DFT results

Crystal  Symmetry  Method  Remark  Calculated direct gap Eg,dir [eV]
Cu2HgGeS2Te2  No. 42  DFT-HSE06  doubtful  0.635